Compound, Space group, Functional, CBM effective mass [m₀]
cubic HfO2, Fm-3m, PBEsol, 0.81